the gas-phase dissociation P(SiH3)3⁺ → P(SiH3)2 + SiH3⁺ was studied in ωB97M-V//ωB97X-D3(BJ) (remark: not checked against measurements), where its energy change on dissociation at 0 K equals 2.92 eV. Within ωB97M-V//ωB97X-D3(BJ), the gas-phase dissociation SiEtCl⁺ → SiEt + Cl⁺ (remark: not checked against measurements) is found to have an energy change on dissociation at 0 K of 9.26 eV. Within ωB97M-V//ωB97X-D3(BJ), the gas-phase dissociation BMe(NEtMe)⁺ → BMe⁺ + NEtMe (remark: not checked against measurements) is found to have an energy change on dissociation at 0 K of 7.39 eV. the gas-phase dissociation ZnCl(dmp)⁻ → ZnCl⁻ + dmp (dmp: 3-dimethylaminopropyl) was studied in ωB97M-V//ωB97X-D3(BJ) (remark: not checked against measurements; the ion is at best metastable; a dipole-bound anion wouldn't show in this basis), where its energy change on dissociation at 0 K equals 1.20 eV. Within ωB97M-V//ωB97X-D3(BJ), the gas-phase dissociation GaH3(SMe2)⁺ (in loosely held pieces) → GaH2(SMe2) + H⁺ (remark: not checked against measurements; DFT may falsely share the charge between the ion's pieces) is found to have an energy change on dissociation at 0 K of 8.29 eV. the gas-phase dissociation WHF4⁺ → WHF3⁺ + F was studied in ωB97M-V//ωB97X-D3(BJ) (remark: not checked against measurements), where its energy change on dissociation at 0 K equals 4.50 eV. Within ωB97M-V//ωB97X-D3(BJ), the gas-phase reaction GeH2I⁻ → GeHI⁻ + H (remark: not checked against measurements) is found to have an energy change on dissociation at 0 K of 2.93 eV. Within ωB97M-V//ωB97X-D3(BJ), the gas-phase dissociation AsOCl3⁺ → AsCl3 + O⁺ (remark: not checked against measurements) is found to have an energy change on dissociation at 0 K of 6.09 eV. Within ωB97M-V//ωB97X-D3(BJ), bond cleavage in isolated CF3CHO⁻ giving CF3 + HCO⁻ (parent molecule: trifluoroacetaldehyde) (remark: not checked against measurements) is found to have an energy change on dissociation at 0 K of 3.69 eV. the gas-phase dissociation IrH2⁻ → IrH + H⁻ was studied in ωB97M-V//ωB97X-D3(BJ) (remark: not checked against measurements; a ground state's spin is unsure), where its energy change on dissociation at 0 K equals 3.00 eV. Within ωB97M-V//ωB97X-D3(BJ), the Cl⁻ + IrCl(OH) dissociation channel of isolated IrCl2(OH)⁻ (remark: not checked against measurements) is found to have an energy change on dissociation at 0 K of 2.09 eV. the unimolecular decomposition AlH(OH)⁻ → OH + AlH⁻ in vacuum was studied in ωB97M-V//ωB97X-D3(BJ) (remark: not checked against measurements), where its energy change on dissociation at 0 K equals 4.94 eV.